HISS run on S2Se2SnTi [#8], neutral Se vacancy (site 3 of 3), 36-atom simulation cell (remark: doubtful: the run may have ended in a false, metastable or unconverged electronic or spin state) finished: density of electronic states g(E) within roughly 0.4 eV on either side of the Fermi level = 0.214 states/eV per atom
DFT-PBEsol run on Al2NiRu2 [#107] finished: incompressibility = 217 GPa
DFT (LDA) run on Heusler Co2MnSn finished: density of electronic states g(E) within roughly 0.4 eV on either side of the Fermi level = 0.544 states/eV per atom, spin polarization near EF = 31.47 %, max. atomic spin moment ms = 3.199 μ_B [measured: ordered moment = 3.6 μB (L2_1, for Mn)]
DFT (r2SCAN) run on FeNaP [#129], (101) facet, d_slab = 9.8 Å (remark: doubtful: it includes the strain energy of another functional's geometry) finished: surface energy σ = 1.04 J/m2